crystal  symmetry  method  result  experiment
Ba₃Ge₂O₄Te₃  R3m  HSEsol  computed band gap Eg 2.38 eV  band gap 2.08 eV (trigonal)
Nb₃SrAg₃O₁₀  Fmm2  PBE  computed Eg (direct) 1.25 eV  -